First-principles data

r²SCAN predicts that GeY (space group Cmcm) has an Y 4d projected DOS at the Fermi level (states/eV per Y atom) of 0.65, a Ge 4s projected DOS at the Fermi level (states/eV per Ge atom) of 0.012 and a Ge 4p projected DOS at the Fermi level (states/eV per Ge atom) of 0.18.

r2SCAN+rVV10 gives C11H12O3 (space group C2) a calculated E_g^dir of 2.83 eV.

r2SCAN+rVV10 predicts that F4H2O3Te2 (space group Fdd2) has a hole eff. mass (c direction) of 2.8 m_e, an a-axis hole effective mass of 7.5 m_e and an effective mass of holes in the b direction of 50 m_e.

r²SCAN gives Cu4Ge2Si2Y3 (space group Immm) a worst-axis ρ_0λ of 53.0 ×10⁻¹⁶ Ω m².

r²SCAN gives CaRu2Sc3 (space group P4/mmm) a calculated E_g of 0.0 eV.

r2SCAN+rVV10 predicts that CsI4PdRb (space group Pmmm) has an enthalpy of formation of -1.1 eV/atom.

r²SCAN gives IrMoTi2 (space group P4/mmm) a V_zz at the Ti nucleus of -0.49 ×10²¹ V/m², an asymmetry parameter η of the Ti EFG tensor of 0.33, a Ti NQCC (absolute value) of 2.93 MHz, a highest ν_NQR(Ti) of 0.620 MHz, a V_zz at the Mo nucleus of -5.28 ×10²¹ V/m² and an asymmetry parameter η of the Mo EFG tensor of 0.00.

r²SCAN gives IrMg4Sn (space group P-1) a DOS at E_F of 0.34 per eV per atom.

r²SCAN predicts that FeGaMnNb (space group F-43m) has a C11 of 171 GPa, a C12 of 132 GPa and a C44 of 104 GPa.

r²SCAN predicts that Ba2SiZn3 (space group Fmmm) has a ratio of absorption cross-section to particle volume for a small sphere suspended in water at wavelengths of 400 to 700 nm of 25 μm²/μm³ and a ratio of absorption cross-section to particle volume for a small sphere suspended in water at wavelengths of 700 to 1350 nm of 7.2 μm²/μm³.

r2SCAN+rVV10 predicts that Bi2DyRb3Te6 (space group C2/m) has a volume of 38 Å^3/atom.

r²SCAN gives AuGePd5 (space group P4/mmm) an enthalpy of formation of -0.3 eV/atom.